Computed values

## Al1 As1 O4 [No. 82]
r²SCAN results
magnetization M: 0.00 μB per atom

## strontium mercury antimonide (SrHg<sub>2</sub>Sb) [No. 63]
r²SCAN results
magnetization M: 0.00 μB per atom